Q: What does rev-vdW-DF2 give for MoBr4 adsorbed on Si-terminated hexagonal MoSi2(10-11) (remark: the surface itself rearranges)?
A: The minimum adsorbate–surface Mo–Si distance is 2.40 Å, the shortest Mo(adsorbate)–Mo(surface) bond length is 3.20 Å, the minimum adsorbate–surface Br–Mo distance is 2.62 Å, the minimum adsorbate–surface Br–Si distance is 2.41 Å and the longest intra-adsorbate Mo-Br bond length is 2.98 Å.